Simulation summary

## Zr2NiIr3 [R-3m, No. 166]
r2SCAN+rVV10 results
remark: doubtful: it includes the strain energy of another functional's geometry
alloy formation enthalpy from the Fd-3m parent compounds ZrNi2 and ZrIr2: -76.87 meV/atom

## Zr2Ni3Ir [R-3m, No. 166]
HSE results
remark: doubtful: it includes the strain energy of another functional's geometry
alloy formation enthalpy from the Fd-3m parent compounds ZrNi2 and ZrIr2: -98.79 meV/atom